Simulation summary

According to r²SCAN, an O atom (neighbours Ga at 1.87 Å (which has 4 O), In at 2.15 Å (5 O), In at 2.26 Å (5 O), In at 2.27 Å (5 O); 2.49 Å from the defect) at interstitial H (charge -1; as H on metal; nearest metals In at 1.9 Å, In at 2.1 Å, In at 2.8 Å, In at 2.8 Å and Zn at 2.9 Å) in InGaZnO4 in a low-density amorphous state at 4.75 g/cm³ (remark: not checked against measurements; a learned potential made the glass; the structure isn't a minimum in HSE06; usually not the lowest form at this charge; without the cell's charged background, about 0.2 eV higher per unit of positive charge; with the core hole its sign may differ) has an O 1s binding energy shift in the initial-state approximation, relative to the O mean in the pristine film of 0.23 eV and an initial-state contribution to the O 1s binding energy shift, referenced to the same atom with no defect present of -0.73 eV.
According to r²SCAN, an O atom (bonded to 1 In and 2 Zn; to 1 In and 3 Zn without the defect; 2.85 Å from the defect) at interstitial H (charge +1; as a hydroxyl; nearest metals Zn at 2.4 Å, Zn at 2.6 Å, In at 2.7 Å, In at 2.9 Å and Zn at 3.0 Å) in amorphous In-Ga-Zn oxide (In:Ga:Zn = 5:1:6) (remark: not checked against measurements; a learned potential made the glass; without the cell's charged background, about 0.2 eV higher per unit of positive charge; with the core hole its sign may differ) has an O 1s binding energy shift in the initial-state approximation, relative to the O mean in the pristine film of -0.33 eV and an initial-state contribution to the O 1s binding energy shift, referenced to the same atom with no defect present of 0.03 eV.
At the r²SCAN level, an O atom (bonded to 3 Ga; 3.20 Å from the defect) at interstitial H (charge -1; as a hydroxyl; nearest metals Ga at 2.3 Å, Zn at 2.8 Å, Ga at 3.0 Å, Ga at 3.1 Å and Ga at 3.1 Å) in amorphous gallium zinc oxide with an atomic Ga:Zn ratio of 5:1 (remark: not checked against measurements; a learned potential made the glass; metals trap two of the electrons, and in HSE06 such forms are almost never as stable as charge +1; without the cell's charged background, about 0.2 eV higher per unit of positive charge; with the core hole its sign may differ) shows an O 1s binding energy shift in the initial-state approximation, relative to the O mean in the pristine film of 0.38 eV and an initial-state contribution to the O 1s binding energy shift, referenced to the same atom with no defect present of 0.05 eV.
At the r²SCAN level, an O atom (bonded to 3 In and 1 Zn; 3.48 Å from the defect) at interstitial H (charge +1; as a hydroxyl; nearest metals In at 2.6 Å, Zn at 2.7 Å, In at 2.7 Å, In at 2.7 Å and In at 2.8 Å) in a-InGaZnO (In:Ga:Zn = 2:1:2) (remark: not checked against measurements; a learned potential made the glass; without the cell's charged background, about 0.2 eV higher per unit of positive charge; with the core hole its sign may differ) shows an O 1s binding energy shift in the initial-state approximation, relative to the O mean in the pristine film of -0.01 eV and an initial-state contribution to the O 1s binding energy shift, referenced to the same atom with no defect present of 0.14 eV.
At the r²SCAN level, an O atom (bonded to 2 In and 1 Ga; 3.59 Å from the defect) at an O vacancy (charge 0; the missing O was bonded to 2 In and 1 Ga; nearest metals Ga at 1.6 Å, In at 1.7 Å, In at 2.2 Å, Zn at 2.7 Å and Ga at 2.7 Å) in a-InGaZnO (In:Ga:Zn = 1:3:2) (remark: not checked against measurements; a learned potential made the glass; with the core hole its sign may differ) shows an O 1s binding energy shift in the initial-state approximation, relative to the O mean in the pristine film of 0.18 eV and an initial-state contribution to the O 1s binding energy shift, referenced to the same atom with no defect present of -0.01 eV.
According to r²SCAN, an O atom (bonded to 2 In and 1 Ga; 3.29 Å from the defect) at an O vacancy (charge +2; the missing O was bonded to 1 In, 1 Ga and 2 Zn; nearest metals Zn at 2.6 Å, Zn at 2.9 Å, Ga at 3.1 Å, In at 3.1 Å and In at 3.4 Å) in a-InGaZnO (In:Ga:Zn = 3:1:2) (remark: not checked against measurements; a learned potential made the glass; includes a lasting rearrangement of the glass; without the cell's charged background, about 0.2 eV higher per unit of positive charge; with the core hole its sign may differ) has an O 1s binding energy shift in the initial-state approximation, relative to the O mean in the pristine film of 0.23 eV and an initial-state contribution to the O 1s binding energy shift, referenced to the same atom with no defect present of -0.20 eV.
At the r²SCAN level, an O atom (bonded to 1 In and 2 Zn; 2.63 Å from the defect) at an O vacancy (charge +2; the missing O was bonded to 1 In and 3 Zn; nearest metals In at 2.0 Å, Zn at 2.4 Å, Zn at 2.4 Å, Zn at 2.5 Å and Zn at 3.1 Å) in a-InGaZnO (In:Ga:Zn = 1:1:4) (remark: not checked against measurements; a learned potential made the glass; without the cell's charged background, about 0.2 eV higher per unit of positive charge; with the core hole its sign may differ) shows an O 1s binding energy shift in the initial-state approximation, relative to the O mean in the pristine film of -0.28 eV and an initial-state contribution to the O 1s binding energy shift, referenced to the same atom with no defect present of 0.36 eV.
At the r²SCAN level, an O atom (bonded to 3 Ga; 2.62 Å from the defect) at an O vacancy holding one H (charge +1; as H on metal; the missing O was bonded to 3 Ga; nearest metals Ga at 1.7 Å, Ga at 2.0 Å, Ga at 2.7 Å, Zn at 3.2 Å and Zn at 3.2 Å) in amorphous gallium zinc oxide with an atomic Ga:Zn ratio of 1:1 (remark: not checked against measurements; a learned potential made the glass; without the cell's charged background, about 0.2 eV higher per unit of positive charge; with the core hole its sign may differ) shows an O 1s binding energy shift in the initial-state approximation, relative to the O mean in the pristine film of 0.72 eV and an initial-state contribution to the O 1s binding energy shift, referenced to the same atom with no defect present of 0.06 eV.